{"compound": "YCuSi(11-20) slab", "space_group": "P-6m2", "system": "16.3 Å film", "method": "r²SCAN+SOC", "calculated energy gap [eV]": 0.00}
{"compound": "pyrite-type PdN2", "system": "Ti on the Pd site, 1 in 16", "method": "HSE06", "remark": "doubtful: it includes the strain energy of another functional's geometry", "substitutional energy [eV]": -1.43}
{"compound": "MoVSe2Te2", "space_group": "P3m1", "system": "W substituting for Mo, 1 in 4", "method": "r²SCAN+rVV10", "substitutional energy [eV]": 0.54}
{"compound": "AgAlSiSe4", "space_group": "I-4", "method": "LDA", "hole eff. mass (directional harmonic avg.) [m₀]": 0.854}
{"compound": "β-MoSi2", "system": "Re on the Si site, 1 in 18", "method": "HSE06", "calculated gap between the highest occupied and lowest unoccupied levels [eV]": 0.000}
{"compound": "RuCuAl6", "space_group": "P2/m", "system": "neutral antisite Cu on the Ru sublattice, 32-atom cell", "method": "PBEsol", "mean density of states in a window of roughly ±0.4 eV centred on EF [states/eV per atom]": 0.405}
{"compound": "L12 Ni3Fe", "space_group": "Pm-3m", "system": "Pb substituting for Ni, 1 in 24", "method": "AM05", "remark": "doubtful: it includes the strain energy of another functional's geometry", "substitutional energy [eV]": 2.10}
{"compound": "In3Ga3As4Sb2", "space_group": "Pm", "system": "neutral missing As atom (site 3 of 4), 24-atom cell", "method": "r2SCAN", "average outward displacement of the defect's nearest neighbors [Å]": -0.246, "maximum atomic displacement in the host lattice [Å]": 0.426}
{"compound": "ZnMoO4", "space_group": "P2/c", "system": "Ge substituting for O (2-fold site), 12.5% Ge", "method": "DD-PBE0", "remark": "doubtful: differences from other cells or methods may come from unequal k-meshes, smearings or other settings", "largest atomic spin magnetic moment [Bohr magnetons]": 1.074}
{"compound": "Sr2ZnO3(001) slab", "space_group": "C2/c", "system": "17.7 Å film", "method": "r2SCAN", "ionization potential [eV]": 4.60}
{"compound": "Mg2Pd3Sn2(11-20) slab", "space_group": "R3m", "system": "11.2 Å film", "method": "optPBE-vdW", "remark": "doubtful", "mean density of states in a window of roughly ±0.2 eV centred on EF [states/eV per atom]": 0.467}
{"compound": "Ti2VC3", "space_group": "I4/mmm", "method": "r2SCAN", "unit-cell parameter a [Å]": 3.020, "c lattice constant [Å]": 12.76}